Computed values

At the r2SCAN molecular dynamics level, the recoil ejection of N from the surface of bare cubic TaN(100) (kick 25° from the outward normal at a random open azimuth to the N atom, which has 5 N-Ta bonds to the surface and is outermost, 0.77 nm² cell at 0 K, one trajectory after a recoil of 10.02 eV) shows an atomic-sphere magnetic moment of the N at t = 73.92 fs of 1.82 μ_B.